First-principles data

Within MGGAC, tetragonal TiPtAuCu(100) surface (I$\bar{4}$m2, No. 119) (7.8 Å thick film) is found to have a work function Φ of 5.02 eV. Within rev-vdW-DF2, a neutral Hf vacancy in HfWSi (Pnma) (24-atom cell) is found to have a density of states within about 0.4 eV of the Fermi energy of 0.338 states/eV per atom. The (001) surface of V7W2Mo2 (C2/m) (5.7 Å film) was studied in r2SCAN+rVV10 (remark: doubtful: it includes the strain energy of another functional's geometry), where its surface formation energy equals 3.45 J m-2. monoclinic Ta$_{2}$MoWSi$_{2}$C$_{6}$ (Cm, No. 8) was studied in AM05, where its computed bandgap energy equals 0.00 eV. The (110) surface of Co3CuAl2 (P4mm) (3.9 Å film) was studied in GGA-PBEsol, where its density of states within about 0.2 eV of the Fermi energy equals 0.808 states/eV per atom and its highest spin moment of any atom equals 1.518 μB. Y5Nb2O12 (C2/m) was studied in MACE-MPA-0 (machine-learned potential), where its formation enthalpy equals -3.42 eV per atom. monoclinic VNi$_{4}$Al (C2/m, No. 12) was studied in GGA-PBEsol (remark: doubtful: it relaxed to a cell whose proportions differ from the given one's by over 8%), where its bulk elastic modulus equals 211 GPa. Within r²SCAN, monoclinic Sr$_{4}$Al$_{2}$Ge$_{2}$AsP (Pm, No. 6) is found to have a formation enthalpy of -0.86 eV per atom. cubic aluminum phosphide was studied in AFQMC, where its average volume per atom equals 20.5 Å^3/atom. Within MACE-MPA-0 (machine-learned potential), orthorhombic Mo$_{2}$CoRh$_{5}$ (Amm2, No. 38) is found to have a G$_{H}$ of 141.2 GPa, a Hill-averaged Young's modulus of 364.2 GPa, a max. Γ phonon freq. (computed cell) of 219.5 1/cm, a ΔE$_{mix}$ vs. P63/mmc MoCo$_{3}$ and P63/mmc MoRh$_{3}$ of 16.56 meV per atom, a ν (Hill average) of 0.290 and a polycrystalline longitudinal sound velocity of 6.471 km/s. tetragonal CaNiSb$_{2}$(100) surface (P4/nmm, No. 129) (4.3 Å thick film) was studied in r²SCAN, where its work function Φ equals 4.51 eV. Within r²SCAN, Zr substituting for Hf (12-fold site) in Hf6VAs2 (P31m) (1 in 18) is found to have a unit-cell parameter a of 7.376 Å, a lattice parameter c of 3.677 Å, an avg. dopant–NN distance (12 neighbors) of 3.031 Å and a relative variation of the volume per atom of 0.210 %. tetragonal BaAg$_{2}$Al$_{2}$ (I4/mmm, No. 139) was studied in r²SCAN, where its unit-cell parameter a equals 4.482 Å, its lattice parameter c equals 11.90 Å, its ρ equals 5.653 g/cc, its mean nearest-neighbour distance equals 2.826 Å and its shortest interatomic distance d$_{min}$ equals 2.650 Å. Within HSE, orthorhombic MgNiSn$_{2}$ (Cmmm, No. 65) is found to have a density of states within about 0.2 eV of the Fermi energy of 0.282 states/eV per atom and a mean Fermi velocity ⟨v$_{F}$⟩ of 8.391 10⁵ m/s. Within r²SCAN, a neutral vacant Cs site (site 4 of 4) in triclinic Cs$_{4}$FeO$_{3}$ (P$\bar{1}$, No. 2) (supercell of 32 atoms) is found to have a computed largest eigenvalue gap in the neighborhood of the Fermi level of 0.604 eV and a computed energy separation between the highest filled and lowest empty states of 0.604 eV. Within GGA-PBEsol, orthorhombic ThPt$_{2}$Si$_{2}$ (Fmmm, No. 69) is found to have a bulk elastic modulus of 176 GPa.